Calculated properties

| formula | space group | case | method | remark | spin-up minus spin-down electron count in the atom's Voronoi cell [electrons] |
|---|---|---|---|---|---|
| diamond cubic Si | Fd-3m | Zn(Si)-As(Si) complex, charge 0, spin 1/2, about Cs symmetry, nucleus: Si with 4 Si at 2.36 to 2.37 Å, 3.83 Å from the atom with the most spin, mean of 2 alike | PBEsol on HSE06 geometries | - | 0.026 |
| 4H-SiC | P63mc | vacancy of Si, 4H polytype, charge -2, spin 1, on the quasi-cubic site of Si, about Cs symmetry, nucleus: C with 3 Si at 1.83 Å, with the most spin | r2SCAN on HSE06 geometries | not fully relaxed | 0.589 |